Simulation summary

InMn2BiO6 (space group R3) was studied in r2SCAN+U, where its electron mass (in the ab plane) equals 1.3 m_e and its electron mass (along c) equals 1.3 m_e. Within DFT-r2SCAN, AlTlP2S7 (space group C2) is found to have an electron mass (at 15° from [101]) of 0.53 m_e, an electron mass (along [10−1]) of 0.74 m_e and an electron mass (along b) of 2.5 m_e. Within r2SCAN+rVV10, IrNa3Cl7 (space group Cm) is found to have an electron mass (along b) of 5.7 m_e, an electron mass (at 13° from the normal to the bc plane) of 6.6 m_e and an electron mass (at 13° from c) of 21 m_e. MoMg2SrN4 (space group Pmn21) was studied in DFT-r2SCAN, where its electron mass (along c) equals 1.6 m_e, its electron mass (along a) equals 1.9 m_e and its electron mass (along b) equals 11 m_e. Within r2SCAN+rVV10, C9H6BrClO (space group P21/c) is found to have an electron mass (at 2° from [10−1]) of 1.5 m_e, an electron mass (at 22° from the normal to the bc plane) of 2.4 m_e and an electron mass (along b) of 9.1 m_e. Within DFT-r2SCAN, BaTeO4 (space group Pbcn) is found to have an electron mass (along c) of 0.53 m_e, an electron mass (along b) of 0.61 m_e and an electron mass (along a) of 0.73 m_e. C16H16N4O (space group P-1) was studied in r2SCAN+rVV10, where its electron mass (at 16° from [110]) equals 5.7 m_e, its electron mass (at 24° from [1−10]) equals 6.2 m_e and its electron mass (at 6° from [10−1]) equals 16 m_e. Within r2SCAN+U, GaNi2AgF8 (space group Cmmm) is found to have an electron mass (along a) of 0.48 m_e, an electron mass (along b) of 0.49 m_e and an electron mass (along c) of 0.52 m_e.